Task: estimate the PBEsol ΔSCF on r²SCAN+rVV10 geometries result for a surface Hf atom (bonded to 6 O, and to N of the adsorbate; 1.5 Å below the adsorbate-free surface's top heavy atom) beside reacted Al(NMe2)3 (turned into C6H19AlN3 (with H from the slab, on Hf and O)) on amorphous HfO2 surface at a coverage of 6.7 OH per nm² (θ = 0.84 nm⁻²) (remark: its lab check passed, but had no case like this; one small patch, and a learned potential made the glass; its calibration, in a metal, may not carry over; other products may be lower; less sure for a transition metal in a compound).
Answer: core-level Hf 4f7/2 binding energy (from the vacuum level of the adsorbate-free surface, calibrated to one measured line) 20.71 eV

Q: What does r²SCAN ΔSCF on r²SCAN+rVV10 geometries give for a Hf atom (bonded to 4 O, and to 3 O of the surface) of intact adsorbed Hf(OEt)4 on amorphous Al2O3 surface at a coverage of 7.2 OH per nm² (θ = 0.45 nm⁻²) (remark: its lab check passed, but had no case like this; one small patch, and a learned potential made the glass; the surface is metastable, as it has a lower form; its calibration, in a metal, may not carry over; a bond of the surface opens; less sure for a transition metal in a compound)?
A: The core-level Hf 4f7/2 binding energy (from the vacuum level of the adsorbate-free surface, calibrated to one measured line) is 20.99 eV.

Q: What does PBEsol ΔSCF on r²SCAN+rVV10 geometries give for a Hf atom (in Cl5H5HfN3Si2; bonded to 3 N, and to 4 N of the surface) of the adsorbed product of the step Hf-N-H* + Si2Cl6 → Hf-N-Si(SiCl3)Cl2* + HCl (earlier: HfCl4 binds at N-H and loses Cl as HCl, then NH3 replaces the grafted group's Cl with NH2, releasing HCl (three times); SiCl3 = trichlorosilyl) on NH2/NH-terminated β-Si3N4(0001) with 6.0 NH2 nm⁻² and 6.0 NH nm⁻² (θ = 0.67 nm⁻²) (remark: its lab check passed, but had no case like this; its calibration, in a metal, may not carry over; the product may have lower forms; less sure for a transition metal in a compound)?
A: The core-level Hf 4f7/2 binding energy (from the vacuum level of the adsorbate-free surface, calibrated to one measured line) is 19.08 eV.

Q: What does RPBE ΔSCF on r²SCAN+rVV10 geometries give for a Hf atom (bonded to 10 C and 2 Cl, and to 2 Co of the surface) of intact adsorbed HfCp2Cl2 on pristine Co(0001) (θ = 1.19 nm⁻²) (remark: its lab check passed, but had no case like this; its calibration, in a metal, may not carry over; less sure for a transition metal in a compound)?
A: The core-level Hf 4f7/2 binding energy (from the Fermi level, calibrated to one measured line) is 16.30 eV.